We ran rVV10 on a 2D form of monoclinic W$_2$SeTe$_3$ (No. 10) (1-layer-thick film) and found that its directionally averaged hole effective mass (harmonic mean) is 0.456 m_0.
We ran DFT-PBEsol on the (001) surface of Fe2Ni5 (C2/c) (12.7 Å film) and found that its net spin moment is 1.24 μB per atom.
When a (100) slab of tetragonal ZnSe (No. 136) (slab thickness = 10.3 Å) is calculated with DFT-PBEsol, the calculated smallest direct gap is 1.788 eV. Experiment gives bulk ZnSe (zincblende, F-43m) a band gap of 2.67 eV.
When tetragonal MgSc$_2$InN (No. 123) is calculated with DFT-r2SCAN, the DOS within ~0.4 eV of E$_F$ is 0.200 states/eV per atom.
When a sheet of GeO (Pca21) (1 layer) is calculated with HSEsol, the conduction band minimum below the vacuum level is 2.28 eV.
When AlSiO3 (P-31m) is calculated with DFT (LDA), the directionally averaged hole effective mass (harmonic mean) is 0.831 m_0.
When hexagonal Sc$_3$Pd$_2$In$_3$ (No. 189) is calculated with AM05, the DOS within ~0.4 eV of E$_F$ is 0.605 states/eV per atom.
When MgY2Ag (P4/mmm) is calculated with PET-OMat-S (machine-learned potential), the ΔH$_f$ is -0.22 eV/atom.
We ran DFT-r2SCAN on a (110) slab of tetragonal RbKBrI (No. 123) (slab thickness = 6.9 Å) and found that its avg. NN distance r$_{NN}$ is 3.446 angstrom, its geometric slab thickness excluding atomic radii is 3.719 angstrom and its shortest interatomic distance is 3.387 angstrom.
We ran DFT-PBEsol on orthorhombic RbAu$_2$PSe$_4$ (No. 23) (remark: without LO-TO splitting) and found that its maximum zone-center phonon frequency (no LO-TO splitting) is 409 1/cm.
When an arsenic substitutional on phosphorus in tetragonal Ag$_2$CuPSe$_4$ (No. 82) (1 of 5 replaced) is calculated with DFT-r2SCAN, the cell parameter a is 5.943 angstrom, the c-axis lattice parameter is 10.66 angstrom, the average bond length at the dopant site (4 nearest neighbors) is 2.386 angstrom and the relative change in volume per atom is 0.878 %.
When a (100) slab of tetragonal PtNi$_4$Cu$_4$ (No. 139) (slab thickness = 3.8 Å) is calculated with DFT-PBEsol, the surface energy is 2.32 J/m².